Compound & Method & Remark & Minimum energy thermochemically required for the reaction at 0 K [eV] \\
\hline
dissociative electron capture by gaseous GeH$_2$Br$_2$ to give GeH$_2$Br + Br⁻ & B2GP-PLYP-D3(BJ)//ωB97X-D3(BJ) & not checked against measurements & 0.20 \\